Simulation summary

The Se_N defect in ZnCN2 (space group #5) (1-in-16 replacement) was studied in hybrid DFT (HSE06), where its lattice parameter a equals 9.168 Å, its unit-cell edge length c equals 5.360 Å, its mean shortest interatomic distance from the doping site equals 1.918 Å and its change in average atomic volume equals 4.719 %.
the (10-10) LaCoZn surface (space group #189) (thickness t = 6.1 Å) was studied in SevenNet-l3i5 (machine-learned potential), where its surface formation energy equals 0.84 J/m2.
The Sb_Sn defect (4-fold site) in ordered SnGe0.5Si1.5N4 (space group #160) (1-in-4 replacement) was studied in hybrid DFT (HSE06), where its calculated maximum gap around the Fermi energy equals 1.919 eV and its calculated HOMO-LUMO energy gap ΔE_HL equals 0.000 eV.
Within DFT (r2SCAN), TiFeAl2 (space group #216) is found to have an atomic volume of 13.3 A^3/atom.
the (1 0 0) FeNi4Al surface (space group #12) (thickness t = 7.6 Å) was studied in EAM (force field), where its surface formation energy equals 1.80 J/m2.
Within DFT (PBEsol), Sr2Au3ZnGa4 (space group P-4m2) is found to have an average DOS within approximately ±0.4 eV of the Fermi level of 0.451 states/eV per atom.
The neutral N_i defect in ordered Mg0.5Zn0.5Pd (space group #139) (32-atom supercell, referenced to the pure elements) was studied in DFT (PBEsol), where its E_form equals 1.86 eV.
The Mg_In defect in Ag5ZnIn (space group #123) (1-in-4 replacement) was studied in WC, where its average DOS within approximately ±0.4 eV of the Fermi level equals 0.313 states/eV per atom.
Within DFT-LDA, Hf substituting for Sn in Sn2TiO4 (space group P42/mbc) (1 in 8) (remark: doubtful: it includes the strain energy of another functional's geometry) is found to have a ΔE_sub of -1.89 eV.
the (0 1 0) InGa2AsSb2 surface (space group #44) (thickness t = 12.9 Å) was studied in DFT (r2SCAN), where its electron affinity equals 4.01 eV.
Within DFT (r2SCAN), Y2ZnSi (space group C2/m) is found to have an average DOS within approximately ±0.4 eV of the Fermi level of 0.460 states/eV per atom, a G_H of 35.96 GPa, an E_Hill of 92.71 GPa, a ν_VRH of 0.289, a speed of sound (longitudinal, polycrystalline) of 4.852 km s⁻¹ and a v_t (polycrystal) of 2.644 km s⁻¹.
Within HSEsol, Ge substituting for Sb in KMgSbCl6 (space group P312) (25% Ge) is found to have a calculated maximum gap around the Fermi energy of 2.220 eV, a calculated HOMO-LUMO energy gap ΔE_HL of 1.071 eV, a net spin magnetic moment per cell of 1 Bohr magnetons and a maximum atom-resolved spin moment of 0.297 Bohr magnetons.